Calculated properties

compound	space group	case	method	remark	result
the reaction Co(CO)3(NO)* → Co(CO)2(NO)* + CO* on Al/Co-terminated CoAl(110) precovered with 3.3 C2H5 per nm²	-	0.91 nm² cell	r2SCAN+rVV10//rev-vdW-DF2	the same calculation in rev-vdW-DF2 missed its lab check on clean surfaces' barriers; the saddle has no imaginary mode on a rigid slab; the slab's lower magnetic state isn't used; further bonds break past the saddle	energy of the transition state relative to the gas-phase reactant -3.44 eV
α-quartz SiO2	P3221	N on O's site next to interstitial Li, net spin 1 μB at charge +1 and 0 μB at charge 0	r²SCAN	from an extrapolated curve; such barriers missed their lab check, and real ones can be far lower	classical capture barrier from the configuration-coordinate curves (hole capture at charge 0) 0.03 eV
elementary step Ir(hfac)(CO)2* → Ir(hfac)(CO)* + CO* on O-precovered Ir(111) (5.0 O/nm²)	-	1.61 nm² cell, hfac: hexafluoroacetylacetonate	optB88-vdW//rev-vdW-DF2	the same calculation in rev-vdW-DF2 missed its lab check on clean surfaces' barriers	activation barrier from the adsorbed reactant 0.41 eV; energy of the transition state relative to the gas-phase reactant -2.08 eV; energy of the transition state less that on the clean surface, both relative to the gas 0.46 eV
monoclinic hafnium dioxide	P21/c, no. 14	N-Zr pair (N_{O}–Zr_{Hf}), charge -1, on the O site with 4 Hf at 2.14 to 2.25 Å, atom: Hf with 6 O at 2.06 to 2.26 Å and 1 N at 2.12 Å, 2.1 Å from the defect	r²SCAN	-	Bader charge of Hf (ground state) 2.60 e; change in the Bader charge of Hf (from the perfect crystal) -0.05 e